DFT results

host O atom near the interface of a-Al2O3 on a-InGa3Zn2O8, 1.9 Å into the amorphous Al2O3 from interface 2, total charge +1, reaction: O-H → H on another O, sought towards the channel's middle by HSE06 + transition-state theory with a kT/h prefactor (remark: one path at one site in one model; not checked against measurements) -> log10 of the zero-point-corrected forward rate per second (at 125 °C) 7.9, log10 of the zero-point-corrected forward rate per second (at 400 °C) 10.2
near-interface Al dangling bond back-bonded to three N for Si3N4 on polar Al0.25Ga0.75N faces, 0.7 Å into the Al0.25Ga0.75N from interface 1, the metal face, (0001), of Al0.25Ga0.75N against Si3N4, total charge 0, reaction: Al• + H2 → Al-H + H by RPBE + transition-state theory with a kT/h prefactor (remark: one path at one site in one model; the H2 is bound to the site; the released atom ends up bonded, not free; not checked against measurements) -> log10 of the zero-point-corrected forward rate per second (at 125 °C) 6.2, log10 of the zero-point-corrected forward rate per second (at 400 °C) 9.2, log10 of the zero-point-corrected reverse rate per second (at 125 °C) -0.6, log10 of the zero-point-corrected reverse rate per second (at 400 °C) 5.2
an O vacancy near the interface of Hf0.5Zr0.5O2/SiO2 on Si(001), 0.1 Å into the amorphous SiO2 from interface 2, the first interface of SiO2 with Hf0.5Zr0.5O2, total charge 0, reaction: the O vacancy + H2 → 2 H on its cations by RPBE + transition-state theory with a kT/h prefactor (remark: one path at one site in one model; not checked against measurements) -> log10 of the zero-point-corrected forward rate per second (at 125 °C) 10.2, log10 of the zero-point-corrected forward rate per second (at 400 °C) 11.6, log10 of the zero-point-corrected reverse rate per second (at 125 °C) -16.2, log10 of the zero-point-corrected reverse rate per second (at 400 °C) -4.1
V_O near the a-SiO2/a-InGaZnO4 interface, 3.1 Å into the amorphous InGaZnO4 from interface 2, total charge +2, reaction: H in the O vacancy + H on a nearby anion → the vacancy + H2 by r²SCAN + transition-state theory with a kT/h prefactor (remark: one path at one site in one model; the H2 is bound to the site; the reactants have a lower arrangement; not checked against measurements) -> log10 of the zero-point-corrected forward rate per second (at 125 °C) 1.9, log10 of the zero-point-corrected forward rate per second (at 400 °C) 6.6
trivalent silicon defect bonded to three oxygen atoms near the interface of SiO2 on the polar faces of 4H-SiC, 4.6 Å into the amorphous SiO2 from interface 1, the Si face, (0001), of 4H-SiC against SiO2, total charge 0, reaction: Si-H + H2O → Si-OH + H2 by RPBE + transition-state theory with a kT/h prefactor (remark: one path at one site in one model; not checked against measurements) -> log10 of the zero-point-corrected forward rate per second (at 125 °C) -6.4, log10 of the zero-point-corrected forward rate per second (at 400 °C) 1.7, log10 of the zero-point-corrected reverse rate per second (at 125 °C) -17.3, log10 of the zero-point-corrected reverse rate per second (at 400 °C) -4.7
V_O near the a-Al2O3/a-InGaZnO4 interface, 0.2 Å into the amorphous InGaZnO4 from interface 1, total charge +2, reaction: H in the O vacancy + H on a nearby anion → the vacancy + H2 by r²SCAN + transition-state theory with a kT/h prefactor (remark: one path at one site in one model; not checked against measurements) -> log10 of the zero-point-corrected forward rate per second (at 125 °C) -3.9, log10 of the zero-point-corrected forward rate per second (at 400 °C) 3.2, log10 of the zero-point-corrected reverse rate per second (at 125 °C) 4.6, log10 of the zero-point-corrected reverse rate per second (at 400 °C) 8.2
normal In-O bond near the interface of a-Al2O3 on a-In3GaZn2O8, 1.7 Å into the amorphous In3GaZn2O8 from interface 1, total charge 0, reaction: In-O + H2 → In-H + H-O by r²SCAN + transition-state theory with a kT/h prefactor (remark: one path at one site in one model; may include a change elsewhere in the stack; not checked against measurements) -> log10 of the zero-point-corrected forward rate per second (at 125 °C) 6.9, log10 of the zero-point-corrected forward rate per second (at 400 °C) 9.6
a Si dangling bond (backed by two Ge and one O) near the interface of HfO2/SiO2 on Si0.75Ge0.25(001) strained to Si, 0.4 Å into the Si0.75Ge0.25 from interface 4, the lower (001) face of Si0.75Ge0.25 against SiO2, total charge 0, reaction: among the atoms of Si-H + HCl, a step that breaks Si-H, O-H and Hf-Cl and forms Si-Cl and H-H by r²SCAN + transition-state theory with a kT/h prefactor (remark: one path at one site in one model; a more direct path may be much lower; not checked against measurements) -> log10 of the zero-point-corrected forward rate per second (at 125 °C) -11.4, log10 of the zero-point-corrected forward rate per second (at 400 °C) -1.2
V_O near the a-HfO2/a-InGaZnO4 interface, 0.5 Å into the amorphous InGaZnO4 from interface 2, total charge +2, reaction: H in the O vacancy + H on a nearby anion → the vacancy + H2 by HSE06 + transition-state theory with a kT/h prefactor (remark: one path at one site in one model; the reactants have a lower arrangement; not checked against measurements) -> log10 of the zero-point-corrected forward rate per second (at 125 °C) 6.2, log10 of the zero-point-corrected forward rate per second (at 400 °C) 9.2
a regular O atom near the interface of amorphous Al2O3 on amorphous InGaZn4O7, 0.4 Å into the amorphous Al2O3 from interface 2, total charge +1, reaction: O-H → H on another O, sought towards the channel's middle by r²SCAN + transition-state theory with a kT/h prefactor (remark: one path at one site in one model; not checked against measurements) -> log10 of the zero-point-corrected forward rate per second (at 125 °C) 10.4, log10 of the zero-point-corrected forward rate per second (at 400 °C) 11.6, log10 of the zero-point-corrected reverse rate per second (at 125 °C) 7.9, log10 of the zero-point-corrected reverse rate per second (at 400 °C) 10.2
a Si dangling bond (backed by one Ge, one O and one Si) near the interface of HfO2/SiO2 on Si0.5Ge0.5(001) strained to Si, 0.4 Å into the Si0.5Ge0.5 from interface 4, the lower (001) face of Si0.5Ge0.5 against SiO2, total charge +1, reaction: Si-H + H on an anion → bare Si + H2 by HSE06 + transition-state theory with a kT/h prefactor (remark: one path at one site in one model; the reactants have a lower arrangement; this method missed its lab check) -> log10 of the zero-point-corrected forward rate per second (at 125 °C) 4.1, log10 of the zero-point-corrected forward rate per second (at 400 °C) 7.9
an N vacancy near the interface of Si3N4 on the polar faces of GaN, 3.4 Å into the amorphous Si3N4 from interface 1, the Ga face, (0001), of GaN against Si3N4, total charge +2, reaction: H in the N vacancy → the vacancy + H on a nearby anion by HISS + transition-state theory with a kT/h prefactor (remark: one path at one site in one model; the reactants have a lower arrangement; not checked against measurements) -> log10 of the zero-point-corrected forward rate per second (at 125 °C) -9.0, log10 of the zero-point-corrected forward rate per second (at 400 °C) 0.2